{"formula": "Y3AsTe2", "sg": "P-3m1, No. 164", "xc": "PET-OMat-S (machine-learned potential)", "bulk modulus [GPa]": 64}
{"formula": "Ba2CdB2O6", "sg": "C2/m", "xc": "r2SCAN meta-GGA", "volume [Å³ per atom]": 14}
{"formula": "CH5NO2", "sg": "Pc", "case": "at 2 GPa", "xc": "DFT-LDA", "volume [Å³ per atom]": 7}
{"formula": "AgIn2PSe2", "sg": "I-4m2, No. 119", "case": "+1% biaxial strain parallel to (001)", "xc": "HSE06 hybrid DFT", "lowest optical phonon at the zone centre (negative if imaginary) [cm⁻¹]": 36.44}